Computed values

Q: What does DFT (r2SCAN) give for a Zn atom (bonded to 3 O and 1 H; to 4 O without the defect; 1.77 Å from the defect) at an O vacancy holding one H (charge -1; as H on metal; the missing O was bonded to 1 Ga and 3 Zn; nearest metals Ga at 1.7 Å, Zn at 1.8 Å, Zn at 2.1 Å, Ga at 3.7 Å and In at 3.7 Å) in low-density a-InGaZnO₄ model with ρ = 4.75 g·cm⁻³ (remark: not checked against measurements; a learned potential made the glass; it may ionize in a larger cell; metals trap two of the electrons, and in HSE06 such forms are almost never as stable as charge +1; without the cell's charged background, about 0.2 eV higher per unit of positive charge; with the core hole its sign may differ)?
A: The initial-state Zn 1s binding-energy shift (relative to its element's mean in the defect-free film) is 0.48 eV and the initial-state Zn 1s binding-energy shift (relative to the same atom without the defect) is 0.76 eV.